Calculated properties

Formula  Symmetry  System  Functional  Remark  Result
rutile stannic oxide  -  Cu dopant on a Sn site (Cu(Sn)), charge state -1, 2 unpaired electrons, free-carrier scattering neglected, defect concentration 1 × 10²⁰ cm⁻³, directionally averaged  PBEsol (partly with r2SCAN force constants) + T-matrix and Boltzmann transport  the same calculation in r2SCAN missed its lab check on dopants that give free carriers; the defect's scattering is probably a little low; leaves out scattering by the defect's spin or reorientation  300 K lattice thermal conductivity with phonon MFPs boundary-limited to 20 nm 9.76 W m-1 K-1; 300 K lattice thermal conductivity with phonon MFPs boundary-limited to 100 nm 17.5 W m-1 K-1; 300 K lattice thermal conductivity with phonon MFPs boundary-limited to 1000 nm 26.4 W m-1 K-1
IGZO (ZnInGaO4)  R3m, rhombohedral  Pt dopant on a Ga site (Pt(Ga)), orientationally averaged, ordered supercell, defect charge -1, Pt displaced from the lattice site after relaxation, defect density 1e20 cm^-3, excluding scattering by free carriers  r2SCAN + T-matrix and Boltzmann transport  this method missed its lab check on dopants that give free carriers; the real, disordered material conducts heat much less well  lattice thermal conductivity κ_L at 300 K in the mass-only approximation for defect scattering 20.3 W m-1 K-1
germanium (Ge)  -  Ta substitutional (Ta(Ge)), 1E20 defects/cm3 of charge +1, Ta shifted off its lattice site (interstitial-like, adjacent vacancy), phonon scattering by carriers not included  HSE06 (partly with r2SCAN force constants) + T-matrix and Boltzmann transport  the same calculation in r2SCAN missed its lab check on dopants that give free carriers; from a small supercell, whose images affect the defect strongly  300 K lattice thermal conductivity with phonon MFPs boundary-limited to 20 nm 5.15 W m-1 K-1; 300 K lattice thermal conductivity with phonon MFPs boundary-limited to 100 nm 8.42 W m-1 K-1; 300 K lattice thermal conductivity with phonon MFPs boundary-limited to 1000 nm 14.2 W m-1 K-1
aluminium nitride (AlN)  -  Ti dopant on an Al site (Ti(Al)), orientation-averaged, defect charge -1, spin moment 2 μ_B, neglecting scattering by free electrons and holes  PBEsol (partly with r2SCAN force constants) + T-matrix and Boltzmann transport  the same calculation in r2SCAN missed its lab check on dopants that give free carriers; the defect's scattering is probably a little low; leaves out scattering by the defect's spin or reorientation  lattice thermal conductivity at 300 K for a defect concentration of 1 × 10¹⁷ cm⁻³ 312 W m-1 K-1; 300 K lattice thermal conductivity at a defect density of 1E18 cm-3 305 W m-1 K-1; κ_L at 300 K with 1 × 10¹⁹ defects/cm³ 260 W m-1 K-1; κ_latt(300 K) at a defect concentration of 1×10²⁰ cm⁻³ 144 W m-1 K-1; κ_L at 300 K with 1 × 10²¹ defects/cm³ 53.1 W m-1 K-1
4H-carborundum  -  Ca dopant on a C site (Ca(C)), 4H, C(h) site, q = +2, Ca off-center, no phonon–carrier scattering, defect density 1e20 cm⁻³, orientational average  PBEsol (partly with r2SCAN force constants) + T-matrix and Boltzmann transport  the same calculation in r2SCAN missed its lab check on dopants that give free carriers; may not be converged in the phonon mesh; rough, as its electronic state depends on the k-points  lattice thermal conductivity κ_L at 300 K in the mass-only approximation for defect scattering 293 W m-1 K-1
diamond (carbon)  -  Ca substitutional (Ca(C)), electrically neutral  HSE06 (partly with r2SCAN force constants) + T-matrix and Boltzmann transport  the same calculation in r2SCAN missed its lab check; rough, as its electronic state depends on the k-points  lattice thermal conductivity at 300 K for a defect concentration of 1 × 10¹⁷ cm⁻³ 2590 W m-1 K-1; 300 K lattice thermal conductivity at a defect density of 1E18 cm-3 2370 W m-1 K-1; κ_L at 300 K with 1 × 10¹⁹ defects/cm³ 1520 W m-1 K-1; κ_latt(300 K) at a defect concentration of 1×10²⁰ cm⁻³ 562 W m-1 K-1
zinc(II) oxide (ZnO)  -  Cu dopant on a Zn site (Cu(Zn)), orientation-averaged, defect charge +1, spin moment 2 μ_B, neglecting scattering by free electrons and holes  HSE06 (partly with r2SCAN force constants) + T-matrix and Boltzmann transport  the same calculation in r2SCAN missed its lab check on dopants that give free carriers; the defect's scattering is probably a little low; leaves out scattering by the defect's spin or reorientation; the change in the bonds probably reaches beyond the atoms calculated; from a small supercell, whose images affect the defect strongly  lattice thermal conductivity at 300 K for a defect concentration of 1 × 10¹⁷ cm⁻³ 54.1 W m-1 K-1; 300 K lattice thermal conductivity at a defect density of 1E18 cm-3 53.8 W m-1 K-1; κ_L at 300 K with 1 × 10¹⁹ defects/cm³ 50.8 W m-1 K-1; κ_latt(300 K) at a defect concentration of 1×10²⁰ cm⁻³ 36.2 W m-1 K-1; κ_L at 300 K with 1 × 10²¹ defects/cm³ 14.4 W m-1 K-1
gallium(III) arsenide (GaAs)  -  Cr interstitial (Cr(i)), charge state +1, 5 unpaired electrons, free-carrier scattering neglected, defect concentration 1 × 10²⁰ cm⁻³  r2SCAN + T-matrix and Boltzmann transport  this method missed its lab check on dopants that give free carriers; the defect's scattering is probably a little low; leaves out scattering by the defect's spin or reorientation  300 K lattice thermal conductivity with phonon MFPs boundary-limited to 20 nm 5.48 W m-1 K-1; 300 K lattice thermal conductivity with phonon MFPs boundary-limited to 100 nm 10.4 W m-1 K-1; 300 K lattice thermal conductivity with phonon MFPs boundary-limited to 1000 nm 17.5 W m-1 K-1